## Ba₃LaTa₄Ir₄ [No. 107]
GGA-PBEsol results
formation energy per atom: -0.26 eV per atom